Task: estimate the PET-MAD-S 1.6 (machine-learned potential) result for Sr3Nb2S7 in C2/m (at p = 1 GPa).
Answer: mean atomic volume 23.4 Å^3/atom

Task: estimate the HSE06 hybrid DFT result for a 2D sheet of Bi2Se3 (in-plane strain: +1%, biaxial).
Answer: calculated direct band gap 1.746 eV

Q: What does BLYP give for MgZn5S6 in R3?
A: The mean atomic volume is 22.1 Å^3/atom.

Task: estimate the DFT (PBEsol) result for MnFe6Pt2Pd in P4mm.
Answer: mean atomic volume 12.3 Å^3/atom

Task: estimate the MACE-MPA-0 (machine-learned potential) result for BaZn2PAs in P3m1.
Answer: G_H 28.97 GPa, Young's modulus E in the Hill approximation 74.52 GPa, second-order elastic constant C11 101.1 GPa, second-order elastic constant C12 31.84 GPa, second-order elastic constant C13 38.84 GPa and second-order elastic constant C33 102.1 GPa

Experimentally, KI (Fm-3m) at ambient pressure has a band gap of 6.3 eV (direct).
Task: estimate the SCAN result for B1 KI (at p = 4 GPa).
Answer: calculated direct band gap 5.139 eV

Task: estimate the MACE-MPA-0 (machine-learned potential) result for InGaAlP3 in Cm.
Answer: G_H 38.00 GPa and Young's modulus E in the Hill approximation 98.36 GPa

Task: estimate the DFT (PBEsol) result for Pb2TiNbO6 in P4/mmm.
Answer: formation energy -2.27 eV atom⁻¹